DFT results

At the r2SCAN level, the neutral Co vacancy (VCo) in CoCu6Al [P4/mmm] (supercell size: 32 atoms) shows a mean density of states in a window of roughly ±0.4 eV centred on E_F of 0.359 states/eV per atom, a spin polarization near the Fermi level of -6.38 % and a largest atomic spin magnetic moment of 1.914 Bohr magnetons.

According to LDA, InBPAs [Pmm2] has a mean density of states in a window of roughly ±0.4 eV centred on E_F of 0.116 states/eV per atom.